Relaxed structures from a DFT study of a C dangling bond (backed by three Si, a C adatom over a second-layer C) near the interface of SiO2 on the polar faces of 4H-SiC

They can include metastable forms and reference structures, such as a clean host or a free molecule. Learned potentials proposed many of the starting structures, and made any amorphous part.

A reaction's end (C91H9O63Si120, charge +1), relaxed in r2SCAN:
283
Lattice="11.0972 0 0 -0.4268 11.089 0 -0.8096 0.6209 25.9901" pbc="T T T"
C 4.062 4.635 0.504
C 4.933 1.635 0.643
C 3.171 7.625 0.625
C 7.961 1.041 0.731
C 0.972 5.302 0.723
C 6.159 6.863 0.696
C 8.277 9.027 0.696
C 10.851 0.114 0.754
C 1.887 2.382 0.754
C 10.014 3.051 0.777
C 7.034 3.89 0.773
C 9.182 6.066 0.814
C 0.184 8.289 0.797
C 5.305 9.816 0.778
C 2.318 10.56 0.752
Si 3.626 2.898 1.232
Si 2.754 5.853 1.167
Si 6.597 2.175 1.344
Si 5.74 5.13 1.292
Si 7.854 7.321 1.349
Si 4.879 8.085 1.33
Si 1.896 8.818 1.339
Si 7.034 10.321 1.267
Si 1.46 0.662 1.373
Si 0.607 3.579 1.378
Si 8.738 4.317 1.387
Si -0.225 6.585 1.431
Si 9.985 9.5 1.371
Si 4.034 11.042 1.357
Si 9.633 1.365 1.489
C 2.752 5.843 3.123
C 6.596 2.15 3.232
C 3.622 2.898 3.16
C 5.731 5.111 3.193
C 7.877 7.319 3.232
C 4.88 8.071 3.215
C 1.907 8.805 3.228
C 7.036 10.311 3.188
C 4.036 11.035 3.237
C 1.47 0.668 3.255
C 9.604 1.388 3.325
C 0.62 3.609 3.258
C 8.738 4.355 3.26
C -0.22 6.571 3.285
C 10.002 9.521 3.254
Si 5.312 3.386 3.839
Si 2.342 4.125 3.817
Si 4.45 6.34 3.82
Si 1.499 7.072 3.848
Si 6.593 8.57 3.834
Si 6.173 0.428 3.856
Si 3.186 1.178 3.852
Si 0.212 1.895 3.915
Si 8.3 2.632 3.886
Si 10.447 4.843 3.888
Si 7.44 5.594 3.852
Si 9.584 7.804 3.885
Si 3.608 9.306 3.861
Si 0.621 10.026 3.876
Si 8.728 10.751 3.893
C 5.316 3.38 5.743
C 2.346 4.125 5.733
C 7.445 5.595 5.746
C 4.457 6.342 5.728
C 1.496 7.073 5.747
C 6.593 8.565 5.736
C 6.173 0.417 5.753
C 3.187 1.172 5.758
C 0.204 1.897 5.793
C 8.3 2.631 5.77
C 10.446 4.849 5.77
C 9.588 7.807 5.77
C 3.611 9.303 5.759
C 0.625 10.029 5.773
C 8.727 10.755 5.777
Si 1.485 0.668 6.401
Si 9.582 1.395 6.384
Si 6.589 2.137 6.375
Si 3.616 2.892 6.383
Si 0.643 3.628 6.379
Si 8.731 4.361 6.372
Si 5.733 5.111 6.359
Si 2.766 5.843 6.38
Si -0.213 6.578 6.37
Si 7.868 7.327 6.362
Si 4.888 8.066 6.369
Si 1.911 8.798 6.387
Si 10.014 9.531 6.397
Si 7.019 10.277 6.393
Si 4.04 11.026 6.387
C 5.731 5.112 8.249
C 7.866 7.333 8.243
C 1.484 0.672 8.296
C 9.582 1.392 8.261
C 6.586 2.128 8.264
C 3.618 2.887 8.289
C 0.649 3.629 8.263
C 8.735 4.359 8.254
C 2.764 5.842 8.284
C -0.209 6.583 8.251
C 4.891 8.064 8.27
C 1.911 8.798 8.283
C 10.015 9.536 8.286
C 7.019 10.28 8.29
C 4.039 11.022 8.29
Si 6.997 3.86 8.84
Si 9.167 6.116 8.831
Si 7.879 0.918 8.914
Si 4.887 1.653 8.938
Si 1.916 2.402 8.926
Si 10.044 3.108 8.852
Si 4.038 4.61 8.919
Si 1.057 5.348 8.912
Si 6.169 6.832 8.891
Si 3.192 7.567 8.917
Si 0.202 8.302 8.903
Si 8.301 9.047 8.905
Si 5.313 9.785 8.921
Si 2.336 10.524 8.917
Si -0.659 11.267 8.909
C 10.056 3.097 10.719
C 6.991 3.85 10.698
C 9.167 6.121 10.685
C 7.884 0.922 10.832
C 1.915 2.411 10.842
C 4.043 4.611 10.835
C 1.056 5.345 10.828
C 6.171 6.829 10.797
C 3.197 7.569 10.829
C 0.198 8.297 10.8
C 8.3 9.046 10.807
C 5.314 9.785 10.833
C 2.332 10.526 10.812
C -0.661 11.274 10.807
C 4.886 1.652 10.877
Si 8.739 4.357 11.109
Si 1.478 0.676 11.417
Si 6.612 2.164 11.448
Si 5.776 5.092 11.398
Si -0.253 6.564 11.405
Si 7.887 7.301 11.397
Si 1.901 8.8 11.425
Si 10.018 9.543 11.404
Si 7.025 10.279 11.442
Si 9.594 1.425 11.45
Si 3.609 2.904 11.507
Si 0.61 3.623 11.459
Si 2.767 5.846 11.459
Si 4.905 8.06 11.467
Si 4.026 10.999 11.481
C 8.746 4.344 12.838
C 1.483 0.679 13.282
C 5.822 5.078 13.292
C -0.28 6.536 13.316
C 7.905 7.273 13.303
C 1.882 8.798 13.305
C 10.02 9.559 13.281
C 7.025 10.279 13.341
C 9.593 1.451 13.439
C 6.63 2.174 13.397
C 0.571 3.626 13.42
C 2.786 5.86 13.371
C 4.922 8.054 13.419
C 4.025 10.982 13.415
C 3.595 2.924 13.495
Si 7.643 5.443 13.811
Si 6.174 0.424 13.95
Si 8.373 2.875 13.874
Si 10.207 4.795 13.861
Si 4.554 6.298 13.926
Si 1.426 7.076 13.91
Si 9.601 7.817 13.865
Si 0.622 10.045 13.899
Si 8.735 10.778 13.938
Si 3.167 1.147 13.977
Si 0.232 1.876 13.999
Si 5.365 3.41 13.978
Si 6.663 8.525 13.976
Si 3.558 9.215 14.037
Si 2.249 4.199 14.053
C 8.729 4.406 15.164
H 1.27 7.154 15.359
O 9.536 7.954 15.501
O 6.073 0.465 15.595
O 2.962 1.023 15.615
O 5.602 3.609 15.645
O 4.787 6.15 15.563
O 6.981 8.578 15.617
O 0.67 10.212 15.55
O 8.727 10.533 15.579
O 0.427 1.663 15.673
O 1.981 4.488 15.671
O 3.335 8.96 15.665
Si 8.485 9.017 16.142
Si 1.531 0.543 16.234
H 8.731 4.476 16.251
Si 5.181 4.919 16.534
H 7.031 2.7 16.784
H 10.357 1.729 16.98
Si 2.393 5.134 17.103
O 2.467 6.749 17.115
Si 3.078 8.255 17.116
Si 6.076 0.682 17.155
O 7.304 1.931 17.337
O 3.874 4.543 17.405
O 6.272 5.264 17.673
O 8.736 8.979 17.717
O 4.8 1.439 17.758
O 9.894 1.475 17.8
O 4.551 8.208 17.781
O 1.209 11.51 17.84
O 6.092 10.44 17.92
O 2.092 9.111 18.074
O 1.49 4.593 18.332
Si 8.643 2.197 18.432
O 8.737 3.796 18.53
O 8.924 6.493 18.706
Si 5.567 9.064 18.673
Si 1.461 10.323 18.947
Si 8.385 8.007 18.952
O 6.771 8.076 19.073
Si 4.498 2.21 19.179
O 2.949 2.605 19.306
Si 5.858 5.022 19.266
O 5.482 3.453 19.383
Si 8.687 5.111 19.517
O 0.041 10.015 19.64
O 8.139 1.422 19.734
Si 1.841 3.721 19.666
H 4.797 5.906 19.736
O 4.826 9.558 19.997
O 7.203 5.208 20.147
O 0.47 3.018 20.177
O 2.477 10.668 20.183
O 4.943 1.151 20.296
O 9.04 8.588 20.291
O 9.779 4.894 20.668
Si 4.022 10.758 20.702
Si 10.088 9.693 20.827
O 2.404 4.652 20.888
Si 8.639 1.155 21.275
Si -0.546 3.616 21.311
O 9.241 10.997 21.288
O 9.464 2.491 21.685
O 1.03 6.697 21.758
O -0.229 9.037 22.079
O 7.31 0.917 22.169
Si 1.633 5.253 22.196
O 4.49 10.665 22.243
O 0.393 4.21 22.504
Si 0.187 7.645 22.771
Si 5.603 11.52 23.079
O 9.953 6.808 23.204
O 2.521 5.513 23.516
O 5.217 1.584 23.824
O 1.143 7.92 24.048
O 8.837 4.461 24.088
O 4.1 3.704 24.215
O 9.756 2.031 24.295
O 5.076 5.993 24.305
O 3.936 8.185 24.264
O 6.674 8.251 24.27
O 2.384 10.117 24.327
O 8.708 10.379 24.321
O 6.166 10.658 24.301
O -0.001 11.244 24.323
O 2.622 1.583 24.359
Si 9.583 5.882 24.475
Si 3.677 5.179 24.613
Si 4.07 2.211 24.752
Si 5.321 7.515 24.819
Si 2.444 8.565 24.769
Si 7.319 9.669 24.835
Si 1.497 11.321 24.901
Si 9.632 11.629 24.881
Si 8.798 3.123 25.041
O 7.446 2.14 25.32
O -0.097 5.673 25.28
O 8.536 6.761 25.353
H 0.997 3.015 25.648
H 6.256 4.499 25.668
H -0.645 8.863 25.692
H 4.461 10.445 25.676

A reaction's end (C91H9O63Si120, charge +1), relaxed in r2SCAN:
283
Lattice="11.0972 0 0 -0.4268 11.089 0 -0.8096 0.6209 25.9901" pbc="T T T"
C 4.061 4.635 0.503
C 4.932 1.634 0.643
C 3.171 7.624 0.624
C 7.96 1.04 0.732
C 0.972 5.301 0.724
C 6.158 6.862 0.697
C 8.276 9.027 0.698
C 10.85 0.111 0.758
C 1.885 2.382 0.755
C 10.013 3.051 0.781
C 7.033 3.889 0.775
C 9.183 6.066 0.811
C 0.183 8.288 0.799
C 5.304 9.815 0.779
C 2.317 10.559 0.753
Si 3.626 2.898 1.227
Si 2.754 5.853 1.163
Si 6.595 2.174 1.341
Si 5.738 5.13 1.288
Si 7.853 7.32 1.345
Si 4.877 8.084 1.326
Si 1.896 8.817 1.335
Si 7.033 10.32 1.263
Si 1.458 0.66 1.371
Si 0.604 3.578 1.376
Si 8.737 4.316 1.384
Si -0.226 6.584 1.429
Si 9.982 9.499 1.369
Si 4.033 11.042 1.354
Si 9.633 1.364 1.488
C 2.75 5.842 3.125
C 6.594 2.151 3.233
C 3.619 2.898 3.161
C 5.729 5.111 3.194
C 7.875 7.317 3.233
C 4.878 8.07 3.215
C 1.904 8.804 3.228
C 7.034 10.311 3.19
C 4.035 11.035 3.237
C 1.467 0.668 3.256
C 9.601 1.388 3.327
C 0.617 3.608 3.26
C 8.735 4.355 3.262
C -0.222 6.57 3.287
C 9.999 9.52 3.256
Si 3.184 1.177 3.847
Si 5.309 3.386 3.836
Si 2.339 4.125 3.814
Si 7.438 5.593 3.85
Si 4.449 6.339 3.817
Si 1.495 7.071 3.845
Si 6.592 8.569 3.83
Si 6.171 0.429 3.854
Si 0.209 1.895 3.913
Si 8.298 2.632 3.885
Si 10.444 4.843 3.887
Si 9.581 7.803 3.882
Si 3.606 9.305 3.856
Si 0.619 10.025 3.87
Si 8.726 10.751 3.892
C 5.312 3.38 5.744
C 2.339 4.124 5.735
C 7.442 5.594 5.75
C 4.454 6.34 5.73
C 1.49 7.072 5.748
C 6.591 8.563 5.738
C 6.17 0.419 5.754
C 3.183 1.171 5.755
C 0.2 1.897 5.794
C 8.296 2.632 5.773
C 10.441 4.848 5.773
C 9.584 7.806 5.771
C 3.607 9.302 5.756
C 0.621 10.029 5.77
C 8.724 10.757 5.78
Si 1.481 0.667 6.393
Si 9.579 1.398 6.385
Si 6.585 2.14 6.376
Si 3.611 2.891 6.376
Si 0.636 3.627 6.38
Si 8.727 4.361 6.373
Si 5.73 5.108 6.359
Si 2.761 5.843 6.374
Si -0.22 6.577 6.37
Si 7.866 7.325 6.362
Si 4.884 8.066 6.363
Si 1.907 8.797 6.38
Si 10.011 9.532 6.39
Si 7.015 10.278 6.387
Si 4.036 11.025 6.38
C 1.479 0.67 8.29
C 9.578 1.399 8.27
C 6.582 2.134 8.272
C 3.611 2.886 8.282
C 0.636 3.627 8.272
C 8.73 4.359 8.263
C 5.73 5.108 8.256
C 2.758 5.842 8.279
C -0.219 6.581 8.26
C 7.866 7.329 8.251
C 4.885 8.065 8.265
C 1.906 8.797 8.277
C 10.011 9.538 8.28
C 7.014 10.281 8.286
C 4.034 11.021 8.284
Si 9.159 6.105 8.846
Si 7.873 0.917 8.91
Si 4.878 1.652 8.929
Si 1.909 2.399 8.916
Si 10.029 3.117 8.869
Si 7.002 3.862 8.855
Si 4.03 4.607 8.908
Si 1.053 5.348 8.907
Si 6.161 6.834 8.884
Si 3.187 7.567 8.91
Si 0.198 8.304 8.894
Si 8.297 9.05 8.895
Si 5.307 9.785 8.914
Si 2.331 10.523 8.908
Si -0.662 11.267 8.9
C 7.001 3.855 10.732
C 9.156 6.104 10.721
C 7.876 0.922 10.828
C 1.908 2.406 10.829
C 10.033 3.112 10.761
C 4.03 4.607 10.821
C 1.052 5.344 10.825
C 6.162 6.833 10.788
C 3.19 7.569 10.823
C 0.193 8.3 10.79
C 8.297 9.052 10.795
C 5.307 9.785 10.825
C 2.326 10.525 10.802
C -0.665 11.274 10.798
C 4.874 1.649 10.864
Si 8.727 4.36 11.204
Si 1.474 0.673 11.409
Si 9.59 1.412 11.44
Si 6.593 2.152 11.436
Si 0.618 3.619 11.446
Si 5.753 5.098 11.374
Si -0.248 6.573 11.388
Si 7.874 7.317 11.375
Si 1.897 8.803 11.418
Si 10.014 9.544 11.395
Si 7.015 10.279 11.438
Si 3.6 2.899 11.497
Si 2.765 5.848 11.454
Si 4.895 8.065 11.463
Si 4.018 10.996 11.477
C 8.737 4.333 12.991
C 1.476 0.677 13.269
C 5.781 5.081 13.257
C -0.272 6.557 13.299
C 7.895 7.302 13.277
C 1.878 8.802 13.296
C 10.018 9.553 13.269
C 7.016 10.282 13.331
C 9.599 1.422 13.426
C 6.592 2.157 13.373
C 0.595 3.612 13.406
C 2.78 5.861 13.367
C 4.913 8.059 13.411
C 4.012 10.976 13.403
C 3.589 2.917 13.468
Si 8.312 2.712 13.843
Si 10.347 4.833 13.816
Si 7.514 5.548 13.75
Si 4.535 6.312 13.938
Si 1.439 7.09 13.911
Si 9.595 7.825 13.864
Si 0.619 10.047 13.897
Si 8.728 10.752 13.939
Si 6.15 0.406 13.976
Si 3.162 1.143 13.974
Si 0.237 1.863 14.009
Si 5.342 3.41 13.978
Si 6.644 8.547 13.978
Si 3.55 9.219 14.046
Si 2.274 4.193 14.06
C 8.709 4.386 14.678
H 1.264 7.156 15.355
O 9.523 7.946 15.49
O 0.665 10.216 15.541
O 6.056 0.433 15.587
O 2.957 1.024 15.602
O 5.54 3.636 15.596
O 4.808 6.163 15.555
O 6.981 8.566 15.604
O 8.731 10.516 15.57
O 0.436 1.664 15.662
O 2.002 4.472 15.667
O 3.318 8.937 15.657
Si 1.534 0.543 16.243
Si 8.475 9.011 16.156
Si 5.197 4.917 16.538
H -0.438 6.029 16.648
H -0.409 5.295 16.761
H 10.419 1.785 17.128
Si 2.401 5.125 17.116
O 2.448 6.742 17.094
Si 3.078 8.243 17.128
Si 6.226 0.745 17.157
O 7.458 1.778 17.299
O 3.885 4.557 17.403
O 4.888 1.455 17.745
O 6.281 5.294 17.662
O 8.75 8.965 17.716
O 4.545 8.176 17.783
O 1.227 11.504 17.837
O 6.082 10.398 17.865
O 10.014 1.526 17.965
O 2.086 9.105 18.071
O 1.517 4.565 18.344
Si 8.604 2.168 18.381
O 8.73 3.791 18.474
Si 5.575 9.063 18.646
O 8.952 6.497 18.705
Si 8.386 7.994 18.961
Si 1.476 10.324 18.957
O 6.774 8.062 19.052
Si 4.568 2.21 19.152
O 3.007 2.596 19.293
Si 5.899 5.035 19.264
O 5.506 3.477 19.4
Si 8.718 5.077 19.466
O 0.058 10.015 19.649
Si 1.896 3.692 19.677
H 4.844 5.925 19.738
O 8.147 1.479 19.773
O 4.84 9.547 19.983
O 7.249 5.22 20.135
O 0.543 2.98 20.212
O 2.504 10.672 20.177
O 4.985 1.152 20.29
O 9.037 8.604 20.29
O 9.827 4.864 20.612
Si 4.058 10.762 20.682
Si 10.087 9.706 20.826
O 2.441 4.655 20.89
Si 8.661 1.183 21.276
Si -0.509 3.603 21.295
O 9.251 11.007 21.301
O 9.515 2.491 21.728
O 1.054 6.711 21.752
O -0.232 9.039 22.08
O 7.345 0.938 22.208
Si 1.651 5.26 22.181
O 4.521 10.665 22.23
O 0.408 4.231 22.497
Si 0.194 7.647 22.758
Si 5.624 11.527 23.071
O 9.966 6.802 23.2
O 2.53 5.524 23.514
O 5.219 1.574 23.831
O 1.14 7.923 24.049
O 8.832 4.465 24.098
O 4.103 3.704 24.221
O 9.765 2.034 24.314
O 5.084 5.989 24.312
O 3.937 8.181 24.267
O 6.679 8.247 24.276
O 2.392 10.119 24.332
O 8.711 10.375 24.33
O 6.163 10.657 24.309
O 0 11.238 24.329
O 2.619 1.587 24.365
Si 9.591 5.882 24.468
Si 3.68 5.181 24.606
Si 4.072 2.208 24.747
Si 5.323 7.514 24.817
Si 2.443 8.563 24.762
Si 7.318 9.671 24.832
Si 1.5 11.32 24.898
Si 9.633 11.627 24.881
Si 8.798 3.125 25.041
O 7.445 2.142 25.324
O -0.093 5.666 25.284
O 8.551 6.769 25.353
H 0.994 3.015 25.65
H 6.255 4.499 25.67
H -0.647 8.861 25.694
H 4.462 10.446 25.676

A reaction's end (C91H9O63Si120, charge +1), relaxed in r2SCAN:
283
Lattice="11.0972 0 0 -0.4268 11.089 0 -0.8096 0.6209 25.9901" pbc="T T T"
C 4.062 4.636 0.505
C 4.932 1.636 0.645
C 3.171 7.626 0.625
C 7.96 1.042 0.734
C 0.973 5.302 0.725
C 6.159 6.864 0.699
C 8.277 9.028 0.7
C 10.85 0.114 0.759
C 1.886 2.383 0.756
C 10.013 3.053 0.78
C 7.033 3.891 0.775
C 9.183 6.067 0.814
C 0.183 8.29 0.799
C 5.303 9.817 0.781
C 2.317 10.561 0.754
Si 3.625 2.899 1.234
Si 2.754 5.855 1.169
Si 6.596 2.176 1.346
Si 5.74 5.131 1.295
Si 4.878 8.086 1.332
Si 1.895 8.82 1.34
Si 7.033 10.322 1.269
Si 1.459 0.663 1.376
Si 0.606 3.58 1.381
Si 8.737 4.319 1.389
Si -0.225 6.587 1.433
Si 7.854 7.322 1.351
Si 9.984 9.501 1.375
Si 4.033 11.043 1.36
Si 9.632 1.366 1.492
C 2.751 5.845 3.124
C 6.595 2.152 3.234
C 3.62 2.9 3.162
C 5.729 5.113 3.195
C 7.876 7.32 3.234
C 4.878 8.073 3.216
C 1.905 8.807 3.229
C 7.034 10.313 3.19
C 4.034 11.037 3.239
C 1.468 0.67 3.257
C 9.602 1.39 3.328
C 0.619 3.611 3.26
C 8.736 4.357 3.262
C -0.221 6.573 3.287
C 10 9.523 3.257
Si 5.31 3.388 3.841
Si 2.341 4.127 3.819
Si 4.449 6.342 3.822
Si 1.497 7.074 3.849
Si 6.592 8.572 3.835
Si 6.171 0.43 3.858
Si 3.184 1.18 3.854
Si 0.21 1.897 3.918
Si 8.299 2.634 3.888
Si 10.445 4.845 3.89
Si 7.439 5.596 3.854
Si 9.582 7.806 3.886
Si 3.606 9.308 3.862
Si 0.619 10.028 3.877
Si 8.727 10.753 3.896
C 5.313 3.383 5.744
C 2.343 4.128 5.734
C 7.443 5.598 5.748
C 4.454 6.345 5.729
C 1.494 7.076 5.748
C 6.591 8.568 5.737
C 6.17 0.419 5.754
C 3.184 1.175 5.759
C 0.201 1.9 5.795
C 8.297 2.634 5.771
C 10.443 4.852 5.771
C 9.585 7.81 5.771
C 3.608 9.306 5.76
C 0.622 10.032 5.774
C 8.725 10.758 5.779
Si 1.482 0.671 6.402
Si 9.58 1.398 6.387
Si 6.586 2.14 6.377
Si 3.613 2.895 6.384
Si 0.64 3.631 6.381
Si 8.728 4.363 6.373
Si 5.73 5.113 6.36
Si 2.763 5.847 6.38
Si -0.216 6.581 6.372
Si 7.865 7.33 6.363
Si 4.885 8.069 6.37
Si 1.908 8.801 6.388
Si 10.011 9.535 6.398
Si 7.016 10.28 6.394
Si 4.037 11.029 6.388
C 5.728 5.116 8.248
C 7.863 7.337 8.243
C 1.479 0.675 8.296
C 9.578 1.397 8.264
C 6.582 2.132 8.264
C 3.614 2.89 8.289
C 0.644 3.633 8.264
C 8.732 4.362 8.256
C 2.76 5.846 8.284
C -0.212 6.587 8.252
C 4.887 8.069 8.269
C 1.907 8.802 8.283
C 10.012 9.54 8.287
C 7.016 10.285 8.29
C 4.035 11.025 8.289
Si 6.994 3.863 8.841
Si 9.163 6.119 8.832
Si 7.875 0.922 8.917
Si 4.883 1.657 8.938
Si 1.91 2.406 8.926
Si 10.04 3.112 8.856
Si 4.034 4.613 8.917
Si 1.053 5.351 8.912
Si 6.165 6.836 8.889
Si 3.188 7.571 8.917
Si 0.198 8.306 8.904
Si 8.298 9.051 8.905
Si 5.31 9.79 8.921
Si 2.331 10.528 8.917
Si -0.663 11.271 8.912
C 10.052 3.102 10.725
C 6.986 3.854 10.699
C 9.162 6.124 10.686
C 7.879 0.928 10.835
C 1.907 2.415 10.84
C 4.038 4.615 10.832
C 1.051 5.349 10.829
C 6.166 6.835 10.794
C 3.192 7.574 10.829
C 0.193 8.302 10.801
C 8.296 9.051 10.806
C 5.31 9.791 10.831
C 2.326 10.53 10.811
C -0.668 11.28 10.81
C 4.881 1.656 10.873
Si 8.733 4.361 11.114
Si 1.471 0.68 11.418
Si 5.771 5.098 11.391
Si -0.258 6.569 11.404
Si 7.882 7.306 11.393
Si 1.896 8.806 11.426
Si 10.013 9.549 11.406
Si 7.021 10.284 11.445
Si 9.588 1.431 11.458
Si 6.606 2.168 11.453
Si 3.601 2.905 11.498
Si 0.606 3.629 11.465
Si 2.763 5.85 11.456
Si 4.901 8.069 11.461
Si 4.02 11.004 11.48
C 8.739 4.344 12.844
C 1.474 0.684 13.282
C 5.813 5.085 13.286
C -0.286 6.541 13.313
C 7.9 7.277 13.298
C 1.877 8.802 13.308
C 10.014 9.565 13.284
C 7.021 10.283 13.342
C 9.584 1.459 13.448
C 6.62 2.18 13.4
C 0.57 3.636 13.439
C 2.783 5.864 13.373
C 4.918 8.066 13.412
C 4.017 10.986 13.408
C 3.585 2.923 13.471
Si 7.636 5.449 13.805
Si 8.357 2.881 13.894
Si 10.199 4.803 13.865
Si 4.549 6.316 13.904
Si 1.419 7.08 13.906
Si 9.596 7.822 13.862
Si 0.617 10.051 13.902
Si 8.728 10.785 13.945
Si 6.166 0.426 13.967
Si 3.16 1.15 13.973
Si 0.224 1.88 14.01
Si 5.344 3.41 13.952
Si 6.661 8.532 13.971
Si 3.554 9.226 14.038
Si 2.26 4.197 14.053
C 8.719 4.413 15.168
H 1.26 7.14 15.355
O 9.533 7.948 15.501
O 6.05 0.419 15.588
O 2.954 1.039 15.61
O 5.487 3.623 15.619
O 4.798 6.197 15.559
O 6.983 8.553 15.617
O 0.671 10.218 15.554
O 8.724 10.527 15.585
O 0.421 1.666 15.677
O 2.09 4.464 15.696
O 3.334 8.954 15.665
Si 8.481 9.015 16.14
Si 1.528 0.554 16.236
H 8.735 4.43 16.257
Si 5.114 4.92 16.468
Si 6.205 0.731 17.143
H 10.375 1.769 17.086
Si 2.401 5.158 17.129
O 2.425 6.768 17.112
Si 3.072 8.264 17.118
O 7.42 1.781 17.32
O 3.924 4.666 17.503
H 7.13 5.727 17.496
O 4.862 1.44 17.738
O 6.258 5.33 17.683
O 8.733 8.946 17.716
O 1.643 0.429 17.842
O 4.539 8.154 17.796
O 6.064 10.4 17.883
O 10.002 1.592 17.963
O 2.105 9.126 18.086
O 1.506 4.59 18.344
Si 8.57 2.145 18.394
O 8.609 3.783 18.545
O 8.796 6.43 18.66
Si 5.547 9.07 18.652
Si 8.363 7.992 18.954
Si 1.466 10.339 18.953
Si 4.532 2.178 19.139
O 6.75 8.061 19.07
O 2.991 2.615 19.272
O 5.491 3.462 19.365
Si 5.823 5.009 19.417
Si 8.674 5.052 19.543
O 0.047 10.007 19.641
Si 1.876 3.706 19.669
O 8.132 1.441 19.78
H 4.772 5.935 19.789
O 4.808 9.547 19.987
O 0.519 3 20.194
O 7.192 5.228 20.214
O 2.481 10.694 20.19
O 4.963 1.158 20.296
O 9.078 8.519 20.278
O 9.794 4.861 20.659
Si 4.034 10.764 20.697
Si 10.091 9.669 20.82
O 2.44 4.647 20.889
Si 8.651 1.143 21.281
Si -0.513 3.583 21.315
O 9.215 10.947 21.284
O 9.52 2.453 21.711
O 1.042 6.688 21.751
O -0.224 9.022 22.075
O 7.335 0.926 22.21
Si 1.653 5.248 22.192
O 4.511 10.667 22.236
O 0.415 4.206 22.501
Si 0.197 7.632 22.768
Si 5.615 11.522 23.087
O 9.963 6.793 23.2
O 2.536 5.517 23.512
O 5.216 1.579 23.829
O 1.151 7.911 24.045
O 8.837 4.459 24.09
O 4.104 3.704 24.218
O 9.763 2.034 24.309
O 5.082 5.993 24.306
O 3.939 8.185 24.266
O 6.679 8.249 24.274
O 2.382 10.116 24.328
O 8.705 10.382 24.326
O 6.158 10.652 24.315
O -0.002 11.242 24.326
O 2.62 1.585 24.361
Si 9.587 5.878 24.477
Si 3.683 5.179 24.618
Si 4.07 2.209 24.756
Si 5.324 7.516 24.823
Si 2.446 8.564 24.77
Si 7.319 9.67 24.84
Si 1.497 11.321 24.903
Si 9.632 11.63 24.887
Si 8.798 3.124 25.046
O 7.445 2.141 25.322
O -0.093 5.671 25.282
O 8.541 6.762 25.352
H 0.995 3.015 25.651
H 6.256 4.5 25.671
H -0.647 8.865 25.694
H 4.46 10.447 25.679
